Simulation summary

Q: What does r²SCAN+rVV10 give for Ca2I6Mn in P-31m (remark: doubtful)?
A: The hole effective mass (harmonic mean over directions) is 1.093 mₑ.

Q: What does r2SCAN give for CoFeNi4 in C2/m?
A: The magnetization M is 1.20 μB/atom.

Task: estimate the BEEF-vdW result for Co4MoSc3 in P4/mmm.
Answer: near-Fermi-level density of states (DOS, window half-width ≈ 0.2 eV) 0.586 states/eV per atom, DOS spin polarization near E_F 54.51 % and maximum local spin moment 1.287 μB

Task: estimate the EAM (force field) result for Ag2Al6MoNi in Amm2 (external pressure of 9 GPa).
Answer: cell volume per atom 15.1 Å3/atom

Task: estimate the HSE06+D3 result for C20H17ClN2O4 in P1 (at 8 GPa).
Answer: theoretical electronic band gap 3.87 eV

Task: estimate the HSE06 result for ordered Cd0.125Zn0.875S in P3m1.
Answer: theoretical electronic band gap 2.80 eV

Task: estimate the PBEsol result for InAlBAs3 in P3m1 (P3m1 order with 33% unlike pairs).
Answer: cell volume per atom 21.4 Å3/atom

Task: estimate the TASK result for AuCsSe2 in P4/mbm (external pressure of 2 GPa).
Answer: hole effective mass (harmonic mean over directions) 1.076 mₑ

Q: What does PET-OMAD-S (machine-learned potential) give for Zr5MoSi4 in P4/m?
A: The cell volume per atom is 17.5 Å3/atom.

Task: estimate the r2SCAN result for Pd6AuCu in P4/mmm (-2.4% uniaxial strain along [001]).
Answer: mean transverse strain ε_trans 1.062 %

Q: What does LDA give for KTlMnSnI6 in R3?
A: The magnetization M is 0.50 μB/atom.

Q: What does r2SCAN give for a sheet of MgGe12?
A: The electron work function is 4.46 eV.

Task: estimate the PBEsol result for Al4C4Si in P63mc (uniaxial strain ε = -2% along [0001]).
Answer: energy relative to the unstrained structure 5.470 meV per atom and uniaxial stress (tension positive) -7.812 GPa

Q: What does PET-OMat-S (machine-learned potential) give for As4SSc5 in I4/mmm?
A: The lowest zone-center optical phonon frequency (negative if imaginary) is 64.39 cm⁻¹.

Task: estimate the SevenNet-l3i5 (machine-learned potential) result for Cd2Hg2SeTe3 in P3m1.
Answer: cell volume per atom 35.2 Å3/atom

Q: What does r2SCAN give for Al2MoO8Sb in Cmmm (at the lattice parameters of MoIn2SbO8)?
A: The theoretical electronic band gap is 0.00 eV.

Q: What does PBEsol give for C4HfNbTaW in Cm?
A: The cell volume per atom is 11.0 Å3/atom.

Task: estimate the LDA result for Hf3NbO8 in Cmmm.
Answer: near-Fermi-level density of states (DOS, window half-width ≈ 0.4 eV) 0.397 states/eV per atom

Task: estimate the HSE06+D3(BJ) result for C10H6Tl2F4N4 in C2/m (external pressure of 3 GPa).
Answer: cell volume per atom 10.8 Å3/atom

Q: What does GFN1-xTB (tight binding) give for BIn3P4 in Imm2?
A: The cell volume per atom is 23.8 Å3/atom.

Q: What does PBEsol give for NbSe4Y in I41/a (external pressure of 2 GPa) (remark: doubtful: the gap is so narrow that the bands may be inverted)?
A: The hole effective mass (harmonic mean over directions) is 0.693 mₑ.

Task: estimate the PBEsol result for CdMnAu2 in Fm-3m.
Answer: lowest zone-center optical phonon frequency (negative if imaginary) 84.74 cm⁻¹

Q: What does r2SCAN give for SbInO3 in Cm?
A: The lowest photon energy hν with α ≥ 10 μm⁻¹ is 4.227 eV, the power reflection coefficient at 589 nm is 12.91 %, the index of refraction n for 589 nm light is 2.122, the optical constant k at λ = 589 nm is 0.000, the index of refraction n for 193 nm light is 1.946 and the optical constant k at λ = 193 nm is 1.054.

Task: estimate the MS0 result for C5Hf3MoV in Cm (at the lattice parameters of Ti3VMoC5).
Answer: near-Fermi-level density of states (DOS, window half-width ≈ 0.2 eV) 0.253 states/eV per atom

Q: What does PBEsol give for AuPd3Sn6 in R-3m?
A: The lowest zone-center optical phonon frequency (negative if imaginary) is 39.00 cm⁻¹.

Task: estimate the r2SCAN result for MgZn2 in C2/c (+1% biaxial strain parallel to (001)).
Answer: near-Fermi-level density of states (DOS, window half-width ≈ 0.2 eV) 0.248 states/eV per atom

Task: estimate the r2SCAN result for CoRhRu6 in Pm-3.
Answer: formation enthalpy 0.40 eV atom⁻¹

Task: estimate the r2SCAN result for CN4OZr6 in C2 (+3% biaxial (001) strain at constant perpendicular cell length).
Answer: average distance from each atom to its closest neighbor 2.286 Å, smallest first-neighbour distance of carbon 2.262 Å and maximum first-shell bond length around carbon 2.326 Å

Q: What does r2SCAN give for scandium(III) sulfide in Fddd (external pressure of 1 GPa) (remark: doubtful)?
A: The electron effective mass is 0.47 mₑ.

Task: estimate the PBEsol result for CuAu-ordered InGaP2 in P-4m2 (+1.2% biaxial strain in the (001) plane).
Answer: hole effective mass (harmonic mean over directions) 0.158 mₑ, energy relative to the unstrained structure 2.067 meV per atom and mean in-plane normal stress in the tension-positive convention 1.262 GPa

Task: estimate the r²SCAN0 result for CaPb2Se4Sr in Imma.
Answer: theoretical minimum direct band gap 3.397 eV

Q: What does r2SCAN give for Cs2PoI6 in Fm-3m (+1.5% biaxial strain in the (110) plane)?
A: The energy relative to the unstrained structure is 1.306 meV per atom and the mean in-plane normal stress in the tension-positive convention is 0.281 GPa.